Simulation summary

## tetragonal MnFeNi6 (space group No. 123), [001] axis strained uniaxially by +2%
SevenNet-0 (machine-learned potential) results
volume: 11.2 Å³ per atom

## nickel oxide (NiO), 2D form
RPBE results
magnetic moment: 0.62 μB per atom

## cubic ruthenium tetroxide, (111)-plane biaxial strain: +2.4%
PET-MAD-S 1.6+D3(BJ) (machine-learned potential) results
volume: 15.6 Å³ per atom

## trigonal SnGe2Te3 (space group No. 164), [11-20] axis strained uniaxially by +1.5%
PET-OMat-S (machine-learned potential) results
volume: 29.0 Å³ per atom

## rhombohedral Li4GaBSb2 (space group No. 166)
DFT-PBE results
density of states within about 0.4 eV of the Fermi level: 0.218 states/eV per atom

## hexagonal KAg4In6 (space group No. 187)
PET-OMAD-S (machine-learned potential) results
volume: 23.1 Å³ per atom

## zinc-blende GaAs (space group F-43m)
RPBE+D3 results
shear modulus (Hill average): 40.55 GPa
Young's modulus (Hill average): 101.0 GPa
elastic constant C11: 102.7 GPa
elastic constant C12: 47.80 GPa
elastic constant C44: 52.66 GPa
experiment: shear modulus 47 GPa (polycrystal, 298 K), Young's modulus 117 GPa, C11 118.77 GPa (β-ZnS type, single crystal, 298 K), C12 53.8 GPa (zincblende, 300 K, recommended value), C44 59.4 GPa (zinc blende, 300 K)

## orthorhombic FeSnF4 (space group No. 65), in the unit cell of FeCoF4
revPBE results
largest spin moment on one atom: 3.578 μB